DFT results

*Al(CH3)2Cl decomposition to *Al(CH3)Cl + *CH3 over the Al-terminated (110) facet of Al3Ta already covered by 15.1 F adatoms per nm², 1.4 nm² cell by r2SCAN+rVV10//rev-vdW-DF2 (remark: the same calculation in rev-vdW-DF2 missed its lab check on clean surfaces' barriers; the layer has a lower arrangement that the search missed; the saddle has no imaginary mode on a rigid slab; the surface itself rearranges; counts from the reactant's rearranged layer; the search may have missed a lower arrangement of the layer; may include a further rebuilding of the surface; any barrier to entering the layer is left out) => E_TS − E(gas-phase reactant) -0.13 eV
amorphous In-Ga-Zn-O (In:Ga:Zn = 1:2:1), O atom (neighbours Ga at 1.85 Å (which has 4 O), Ga at 2.03 Å (5 O), In at 2.21 Å (4 O); 3.55 Å from the defect) at an O vacancy with one H 3.4 Å away (charge 0; as H on metal; the missing O was bonded to 1 In, 2 Ga and 1 Zn; the metals nearest to the vacant site are In at 1.8 Å, Zn at 2.0 Å, Ga at 2.5 Å, Ga at 3.2 Å and Ga at 3.3 Å) by LAK on r2SCAN geometries (remark: not checked against measurements; a learned potential made the glass; this form is never the stable one in HSE06) => Fermi contact coupling A_iso of ¹⁷O -33.2 MHz, principal ¹⁷O HFCC (smallest in magnitude) -22.6 MHz, principal value of A(¹⁷O) with the second-largest magnitude -22.7 MHz, ¹⁷O hyperfine tensor eigenvalue of greatest magnitude -54.1 MHz
amorphous Ga-Zn mixed oxide with a molar Ga-to-Zn ratio of 2:1, Ga atom (neighbours O at 1.84, 1.87 and 1.87 Å; H at 1.56 Å; nearest metal Zn at 3.08 Å; 1.56 Å from the defect) at an O vacancy holding one H (charge +1; as H on metal; the missing O was bonded to 2 Ga and 1 Zn; nearest metals Ga at 1.8 Å, Zn at 2.1 Å, Ga at 2.7 Å, Ga at 3.6 Å and Ga at 3.6 Å) by r²SCAN (remark: such values missed their lab check; a learned potential made the glass) => ⁷¹Ga NMR quadrupolar coupling parameter C_Q -19.6 MHz, electric field gradient asymmetry parameter 0.26
unpassivated germanium (100) in the p(2×2) tilted-dimer structure, C atom (bonded to H, 2 C and Pt) of intact adsorbed Pt(MeCp)Me3, coverage 0.78 per nm² by r2SCAN on r2SCAN+rVV10 geometries (remark: partly dissociated, with a bond stretched by over 18%; at best metastable, as a reacted form is lower; less sure, as electrons probably drifted into a level that the hole pulls down) => final-state Bader charge of C, including the core-hole charge -1.22 e, Bader electrons gained by the adsorbate upon core-hole creation (overestimates the charge transfer) 0.40
(101) face of α-cristobalite (SiO2) bearing 4.9 single silanols (≡Si–OH) per square nanometre, reaction La-O-H* + AlMe3 → La-O-AlMe2* + CH4 (next cycle's ligand exchange; following O-H* + LaCp3 → O-La(C5H5)2* + CpH and then O-La(C5H5)2* + H2O → O-La(C5H5)(OH)* + CpH and then O-La(C5H5)(OH)* + H2O → O-La(OH)2* + CpH; the grafted La is bonded to two O and two OH of the surface), 1.63 nm² cell by r2SCAN+rVV10 (remark: the starting surface has a lower form) => zero-point energy correction to the activation barrier from the adsorbed state -0.12 eV, zero-point energy correction to the transition-state energy relative to the separated reactants 0.00 eV, ZPE(adsorbed pre-reaction complex) − ZPE(separated reactants) 0.12 eV, zero-point contribution to the reaction energy, with reactants and products each at infinite separation 0.07 eV
pristine TiN(100) after an uptake of 1.4 H atoms nm⁻², recoil ejection of TiH from the surface, kick along the outward normal to the group TiH as a whole, which has 5 Ti-N bonds to the surface and whose Ti lies 1.75 Å below the highest atom, 0.71 nm² cell at 0 K, one trajectory after a recoil of 8.95 eV by r2SCAN molecular dynamics => change in potential energy ΔU at t = 119.8 fs 7.78 eV, change in potential energy ΔU at t = 157.3 fs 8.12 eV
β-gallium sesquioxide, Zr–C defect pair (ZrGa–CO), charge -1, on the Ga site with 6 O at 1.94 to 2.08 Å and the O site with 4 Ga at 1.87 to 2.08 Å, atom: C with 3 Ga at 1.86 to 1.98 Å and 1 Zr at 2.10 Å, part of the defect by r2SCAN ΔSCF (remark: such values missed their lab check) => initial-state term of ΔE_B(C 1s) (reference: interstitial C, defect charge +4) -10.49 eV
sinoite (disilicon dinitride oxide), Bi on the Si site (BiSi), charge -2, spin 1/2, about C1 symmetry, nucleus: N with 2 Si at 1.67 to 1.68 Å and 1 Bi at 2.24 Å, 2.24 Å from the atom with the most spin by HSE (remark: this charge is never the stable one) => isotropic hyperfine parameter A_iso of ¹⁴N 8.35 MHz, ¹⁴N anisotropic hyperfine constant b (A∥ = a + 2b) 1.69 MHz, ¹⁴N nuclear quadrupole coupling constant -2.29 MHz, asymmetry parameter η 0.39, Voronoi spin population of the atom 0.040 electrons, s-projected spin magnetization within the atom's PAW sphere 0.003 electrons
gas-phase ligand exchange via proton transfer Ti(CH3)Cl3 + (CH3)3CNH2 → Ti((CH3)3CNH)(CH3)Cl2 + HCl by ωB97X-D3(BJ) => Δ_rS(298 K, 1 bar) -18.9 J/(mol K), zero-point energy difference (products minus reactants) -13.5 kJ/mol
ZnCl2 (bulk) (Pna21), etch reaction ZnCl2(s) + H2O(g) → ZnCl(OH)(g) + HCl(g) by ωB97M-V//r2SCAN+rVV10 (remark: only r2SCAN+rVV10 has a lab check's verdict) => overall reaction energy per removed atom 2.56 eV
polar orthorhombic (Pca21) ZrO2 with Sc on 12.5% of the cation sites and compensating vacancies on 3.12% of the O sites, (001) film at +2% biaxial strain, one quasi-random Zr28Sc4O62 cell, single domain, axis 1 the long one and 3 along the polarization as counted from fluorite by r²SCAN (remark: not checked against measurements; the polar phase is strongly distorted) => second-order elastic constant C44 65 GPa, second-order elastic constant C55 30 GPa, second-order elastic constant C66 65 GPa
bare Ir(111), band of the Ge-H stretch of GeH3 bonded to Ir (2 modes per cell) at the reacting site after the step GeH4 → GeH3* + H*, 1.0 nm² cell by rev-vdW-DF2 (remark: the product may have lower forms) => ⟨d⟩ of the stretching bonds 1.548 Å